First-principles data

r²SCAN+rVV10 gives SiH(NMe2)3 adsorbed on hydroxylated rutile SnO2(110), with 4.7 terminal OH and 4.7 bridging OH per nm² (coverage 0.78 × 10¹⁴ cm⁻², molecular state) (remark: at best metastable, as a reacted form is lower in r2SCAN+rVV10) a minimum H-bond length, surface O-H···N (H···acceptor distance) of 1.80 angstrom, a largest Δr(Si–N) upon adsorption of 0.039 angstrom and a largest Δr(C–N) upon adsorption of 0.023 angstrom.